Computed values

With LAK on r2SCAN geometries, we obtain for a Ga atom (neighbours O at 1.91, 1.91, 1.99, 2.06 and 2.12 Å; H at 1.88 Å; nearest metal Zn at 2.86 Å; 1.88 Å from the defect) at interstitial H (charge -1; as H on metal; nearest metals In at 1.9 Å, Ga at 1.9 Å, Zn at 2.0 Å, Ga at 3.1 Å and Ga at 3.3 Å) in a-InGaZnO (In:Ga:Zn = 1:3:2) (remark: such values missed their lab check; a learned potential made the glass; usually not the lowest form at this charge; the sign means little, as η is near 1) a quadrupole coupling C_Q of ⁷¹Ga of 16.0 MHz and a field-gradient asymmetry η of 0.94.